formula  symmetry  case  theory  remark  result
InAlSb2  Cm, #8  neutral antimony vacancy defect (site 2 of 6), simulation box of 36 atoms  DFT-PBEsol  -  avg. 1NN radial relaxation around the defect (+ outward, − inward) -0.392 angstrom; largest displacement of a host atom 1.343 angstrom
In3GaAl2N6  P3m1  neutral Ga-on-Al antisite (site 2 of 2), 36-atom cell  DFT-PBEsol  -  avg. 1NN radial relaxation around the defect (+ outward, − inward) 0.051 angstrom; largest displacement of a host atom 0.053 angstrom
Li2TaNbO6  R3, #146  neutral lithium antisite on the niobium site, simulation box of 40 atoms  DFT-PBE  -  avg. 1NN radial relaxation around the defect (+ outward, − inward) 0.218 angstrom; largest displacement of a host atom 0.396 angstrom
CaCd3  Pm-3m  neutral Cd vacancy, 32-atom cell  DFT-r2SCAN  -  avg. 1NN radial relaxation around the defect (+ outward, − inward) 0.077 angstrom; largest displacement of a host atom 0.231 angstrom
MnFe7N2  P4/mmm, #123  neutral nitrogen vacancy defect, simulation box of 40 atoms  DFT-PBE  -  avg. 1NN radial relaxation around the defect (+ outward, − inward) -0.099 angstrom; largest displacement of a host atom 0.238 angstrom
Co3S4  I41/amd, #141  neutral sulfur vacancy defect, simulation box of 28 atoms  DFT-PBEsol  -  avg. 1NN radial relaxation around the defect (+ outward, − inward) 0.132 angstrom; largest displacement of a host atom 0.202 angstrom
AuLiZn2  Fm-3m, #225  neutral gold antisite on the zinc site, simulation box of 32 atoms  DFT-PBE  -  avg. 1NN radial relaxation around the defect (+ outward, − inward) 0.043 angstrom; largest displacement of a host atom 0.100 angstrom
R8 Ge  R-3, #148  neutral vacancy (site 2 of 2), simulation box of 32 atoms  DFT-PBEsol  -  avg. 1NN radial relaxation around the defect (+ outward, − inward) -0.102 angstrom; largest displacement of a host atom 0.728 angstrom
Ti2TaNbSi8  Cm  neutral Si vacancy (site 5 of 6), 24-atom cell  DFT-PBEsol  -  avg. 1NN radial relaxation around the defect (+ outward, − inward) -0.073 angstrom; largest displacement of a host atom 0.274 angstrom
CuRh2Se4  I41/amd, #141  neutral selenium vacancy defect, simulation box of 28 atoms  DFT-r2SCAN  -  avg. 1NN radial relaxation around the defect (+ outward, − inward) 0.172 angstrom; largest displacement of a host atom 0.487 angstrom
Ge2SSe  Pmn21, #31  neutral selenium antisite on the sulfur site, +2.4% biaxial strain in the (010) plane of the ordered structure, 32-atom supercell  rev-vdW-DF2  -  avg. 1NN radial relaxation around the defect (+ outward, − inward) 0.092 angstrom; largest displacement of a host atom 0.103 angstrom
Li2FeCl4  Cmmm, #65  neutral lithium vacancy defect, simulation box of 28 atoms  DFT-PBEsol  -  avg. 1NN radial relaxation around the defect (+ outward, − inward) 0.037 angstrom; largest displacement of a host atom 0.143 angstrom
GaAlSb2  R3m, #160  neutral aluminum antisite on the gallium site, simulation box of 28 atoms  DFT-PBE  -  avg. 1NN radial relaxation around the defect (+ outward, − inward) 0.002 angstrom; largest displacement of a host atom 0.003 angstrom
Ge7Si  R3m, #160  neutral germanium vacancy defect (site 2 of 7), simulation box of 32 atoms  DFT-r2SCAN  -  avg. 1NN radial relaxation around the defect (+ outward, − inward) -0.163 angstrom; largest displacement of a host atom 0.381 angstrom
ZrN  P63/mmc, #194  neutral nitrogen vacancy defect, simulation box of 36 atoms  DFT-r2SCAN  -  avg. 1NN radial relaxation around the defect (+ outward, − inward) 0.038 angstrom; largest displacement of a host atom 0.083 angstrom
In2GaP3  P3m1, #156  neutral indium antisite on the gallium site (site 2 of 2), simulation box of 36 atoms  DFT-r2SCAN  -  avg. 1NN radial relaxation around the defect (+ outward, − inward) 0.137 angstrom; largest displacement of a host atom 0.141 angstrom
Sr2SnS4  Ama2, #40  neutral sulfur vacancy defect (3-fold site), simulation box of 28 atoms  DFT-r2SCAN  doubtful: the result may have an error that comes from the set-up or the analysis  avg. 1NN radial relaxation around the defect (+ outward, − inward) -0.364 angstrom
SnGe2SeTe2  P3m1, #156  neutral tin vacancy defect, simulation box of 24 atoms  DFT (LDA)  -  avg. 1NN radial relaxation around the defect (+ outward, − inward) 0.065 angstrom; largest displacement of a host atom 0.246 angstrom
NiCu  P4/nmm  neutral Cu-on-Ni antisite, 32-atom cell  DFT-PBEsol  -  avg. 1NN radial relaxation around the defect (+ outward, − inward) 0.012 angstrom; largest displacement of a host atom 0.017 angstrom
TaSi5Ge6  P-4m2  neutral Si-on-Ge antisite (site 1 of 3), 24-atom cell  DFT-PBEsol  -  avg. 1NN radial relaxation around the defect (+ outward, − inward) -0.045 angstrom; largest displacement of a host atom 0.378 angstrom
PtPd5Si3  Amm2  neutral Pd vacancy (site 1 of 3), 36-atom cell  DFT-r2SCAN  -  avg. 1NN radial relaxation around the defect (+ outward, − inward) -0.057 angstrom; largest displacement of a host atom 0.220 angstrom
LaYO3  C2/m, #12  neutral yttrium antisite on the lanthanum site, simulation box of 30 atoms  DFT-PBEsol  -  avg. 1NN radial relaxation around the defect (+ outward, − inward) -0.085 angstrom; largest displacement of a host atom 0.234 angstrom
TaNb2N3  P-6m2  neutral Nb-on-Ta antisite, 24-atom cell  DFT-PBEsol  -  avg. 1NN radial relaxation around the defect (+ outward, − inward) 0.008 angstrom; largest displacement of a host atom 0.009 angstrom
VW2N3  Amm2, #38  neutral nitrogen vacancy defect (next to 6 W), simulation box of 30 atoms  DFT-r2SCAN  -  avg. 1NN radial relaxation around the defect (+ outward, − inward) -0.037 angstrom; largest displacement of a host atom 0.041 angstrom
Zr2Ge2PCl  P4mm, #99  neutral chlorine antisite on the germanium site, simulation box of 24 atoms  DFT-PBE  -  avg. 1NN radial relaxation around the defect (+ outward, − inward) 0.078 angstrom; largest displacement of a host atom 0.161 angstrom
W3MoSe8  P-6m2, #187  neutral selenium vacancy defect (site 1 of 4), simulation box of 36 atoms  PBE+D3(BJ)  -  avg. 1NN radial relaxation around the defect (+ outward, − inward) -0.077 angstrom; largest displacement of a host atom 0.087 angstrom
TiTaAl2  Amm2, #38  neutral tantalum vacancy defect (site 3 of 3), simulation box of 24 atoms  DFT-PBEsol  -  avg. 1NN radial relaxation around the defect (+ outward, − inward) -0.031 angstrom; largest displacement of a host atom 0.081 angstrom
Ga3Al2P5  Cm, #8  neutral gallium antisite on the aluminum site (site 2 of 2), simulation box of 30 atoms  DFT-PBE  -  avg. 1NN radial relaxation around the defect (+ outward, − inward) 0.006 angstrom; largest displacement of a host atom 0.006 angstrom
NbWMo2Se8  Pmm2  neutral Mo vacancy (site 2 of 2), 24-atom cell  r²SCAN+D3(BJ)  -  avg. 1NN radial relaxation around the defect (+ outward, − inward) -0.003 angstrom; largest displacement of a host atom 0.055 angstrom
Ba2SrTi3O9  P4mm, #99  neutral barium vacancy defect (site 2 of 2), simulation box of 30 atoms  DFT-PBEsol  -  avg. 1NN radial relaxation around the defect (+ outward, − inward) 0.023 angstrom; largest displacement of a host atom 0.128 angstrom
Ta4CN  P-3m1, #164  neutral carbon antisite on the nitrogen site, simulation box of 24 atoms  DFT-PBEsol  -  avg. 1NN radial relaxation around the defect (+ outward, − inward) -0.001 angstrom; largest displacement of a host atom 0.008 angstrom
NaCuSe  P4/nmm, #129  neutral copper vacancy defect, simulation box of 24 atoms  DFT-r2SCAN  -  avg. 1NN radial relaxation around the defect (+ outward, − inward) -0.011 angstrom; largest displacement of a host atom 0.155 angstrom